Calculated properties

| Compound | Space group | Theory | Result |
|---|---|---|---|
| Mn3SiC | Cmcm | r²SCAN | mean Bader basin volume V_Bader of Mn 10.1 Å^3; mean Bader basin volume V_Bader of Si 14.8 Å^3; mean Bader basin volume V_Bader of C 9.4 Å^3 |
| rhombohedral NiKP₃O₉ | No. 146 | r2SCAN+U | mean Bader basin volume V_Bader of K 19.8 Å^3; mean Bader basin volume V_Bader of Ni 8.7 Å^3; mean Bader basin volume V_Bader of P 3.0 Å^3; mean Bader basin volume V_Bader of O 16.3 Å^3 |
| KCrP2O5S2 | C2 | r²SCAN | mean Bader basin volume V_Bader of K 21.3 Å^3; mean Bader basin volume V_Bader of Cr 8.6 Å^3; mean Bader basin volume V_Bader of P 4.3 Å^3; mean Bader basin volume V_Bader of O 17.1 Å^3; mean Bader basin volume V_Bader of S 33.0 Å^3 |
| orthorhombic RhLi₃H₄ | No. 63 | r²SCAN | mean Bader basin volume V_Bader of Li 3.5 Å^3; mean Bader basin volume V_Bader of Rh 24.9 Å^3; mean Bader basin volume V_Bader of H 9.5 Å^3 |
| orthorhombic FeLa₂N₃ | No. 71 | r²SCAN | mean Bader basin volume V_Bader of La 18.7 Å^3; mean Bader basin volume V_Bader of Fe 11.6 Å^3; mean Bader basin volume V_Bader of N 13.6 Å^3 |
| YScZn3 | C2/m | r²SCAN | mean Bader basin volume V_Bader of Y 17.8 Å^3; mean Bader basin volume V_Bader of Sc 12.5 Å^3; mean Bader basin volume V_Bader of Zn 22.5 Å^3 |
| CuPdBr4 | C2/m | r2SCAN+U+rVV10 | mean Bader basin volume V_Bader of Cu 12.7 Å^3; mean Bader basin volume V_Bader of Pd 18.5 Å^3; mean Bader basin volume V_Bader of Br 31.8 Å^3 |
| Zr3TiRh2 | P4/mmm | r²SCAN | mean Bader basin volume V_Bader of Zr 16.3 Å^3; mean Bader basin volume V_Bader of Ti 16.8 Å^3; mean Bader basin volume V_Bader of Rh 22.7 Å^3 |
| rhombohedral FeMn₃Si₄ | No. 146 | r²SCAN | mean Bader basin volume V_Bader of Mn 10.6 Å^3; mean Bader basin volume V_Bader of Fe 11.2 Å^3; mean Bader basin volume V_Bader of Si 12.5 Å^3 |
| monoclinic VSe₃ | No. 11 | r2SCAN+rVV10 | mean Bader basin volume V_Bader of V 10.0 Å^3; mean Bader basin volume V_Bader of Se 25.7 Å^3 |
| La4BiAs2 | Cmcm | r2SCAN+rVV10 | mean Bader basin volume V_Bader of La 27.4 Å^3; mean Bader basin volume V_Bader of Bi 49.1 Å^3; mean Bader basin volume V_Bader of As 35.8 Å^3 |
| cubic AuCuSb | No. 216 | r²SCAN | mean Bader basin volume V_Bader of Cu 12.2 Å^3; mean Bader basin volume V_Bader of Au 23.0 Å^3; mean Bader basin volume V_Bader of Sb 23.1 Å^3 |
| tetragonal VFeAsO₆ | No. 102 | r2SCAN+U | mean Bader basin volume V_Bader of Fe 7.4 Å^3; mean Bader basin volume V_Bader of V 6.9 Å^3; mean Bader basin volume V_Bader of As 5.9 Å^3; mean Bader basin volume V_Bader of O 11.3 Å^3 |
| CaLa3Pd12 | P4/mmm | r²SCAN | mean Bader basin volume V_Bader of Ca 11.6 Å^3; mean Bader basin volume V_Bader of La 18.0 Å^3; mean Bader basin volume V_Bader of Pd 18.8 Å^3 |
| cubic Al₅CuSe₈ | No. 216 | r²SCAN | mean Bader basin volume V_Bader of Cu 15.4 Å^3; mean Bader basin volume V_Bader of Al 5.8 Å^3; mean Bader basin volume V_Bader of Se 31.1 Å^3 |
| Rb3NaZn2F9 | P-3m1 | r²SCAN | mean Bader basin volume V_Bader of Rb 22.5 Å^3; mean Bader basin volume V_Bader of Na 7.6 Å^3; mean Bader basin volume V_Bader of Zn 7.9 Å^3; mean Bader basin volume V_Bader of F 13.9 Å^3 |
| orthorhombic C₁₄H₉CuN₆S | No. 40 | r2SCAN+rVV10 | mean Bader basin volume V_Bader of Cu 13.0 Å^3; mean Bader basin volume V_Bader of C 9.5 Å^3; mean Bader basin volume V_Bader of N 16.1 Å^3; mean Bader basin volume V_Bader of H 6.4 Å^3; mean Bader basin volume V_Bader of S 27.9 Å^3 |
| hexagonal Zr₄GeC₂Bi | No. 187 | r²SCAN | mean Bader basin volume V_Bader of Zr 14.0 Å^3; mean Bader basin volume V_Bader of Ge 25.1 Å^3; mean Bader basin volume V_Bader of C 15.2 Å^3; mean Bader basin volume V_Bader of Bi 29.9 Å^3 |
| hexagonal InNiNd | No. 189 | r²SCAN | mean Bader basin volume V_Bader of Nd 20.7 Å^3; mean Bader basin volume V_Bader of Ni 19.7 Å^3; mean Bader basin volume V_Bader of In 23.8 Å^3 |
| hexagonal Ni₃Nb₂Si | No. 194 | r²SCAN | mean Bader basin volume V_Bader of Nb 13.9 Å^3; mean Bader basin volume V_Bader of Ni 12.2 Å^3; mean Bader basin volume V_Bader of Si 13.2 Å^3 |
| rhombohedral NpCa₂LiO₆ | No. 146 | r²SCAN | mean Bader basin volume V_Bader of Li 3.3 Å^3; mean Bader basin volume V_Bader of Ca 12.3 Å^3; mean Bader basin volume V_Bader of Np 13.0 Å^3; mean Bader basin volume V_Bader of O 15.1 Å^3 |
| tetragonal IrRuYSi₂ | No. 119 | r²SCAN | mean Bader basin volume V_Bader of Y 14.5 Å^3; mean Bader basin volume V_Bader of Ru 19.0 Å^3; mean Bader basin volume V_Bader of Ir 22.8 Å^3; mean Bader basin volume V_Bader of Si 13.0 Å^3 |
| cubic HfMgF₆ | No. 225 | r²SCAN | mean Bader basin volume V_Bader of Mg 4.5 Å^3; mean Bader basin volume V_Bader of Hf 9.7 Å^3; mean Bader basin volume V_Bader of F 16.6 Å^3 |
| rhombohedral CaZrS₃O₁₂ | No. 161 | r²SCAN | mean Bader basin volume V_Bader of Ca 12.1 Å^3; mean Bader basin volume V_Bader of Zr 10.3 Å^3; mean Bader basin volume V_Bader of S 3.5 Å^3; mean Bader basin volume V_Bader of O 17.1 Å^3 |